At the r²SCAN level, SrPd5Bi2 (space group Immm) shows an average imaginary part of the interband relative permittivity (800–2500 nm) of 33. At the r²SCAN level, Cr1 Cu1 S4 Zr1 (space group P2/m, #10) shows a hole effective mass mh* at 3° to the [101] axis of 0.13 m_e, a hole effective mass mh* at 5° to the [10−1] axis of 1.0 m_e and a m*h,b of 1.0 m_e.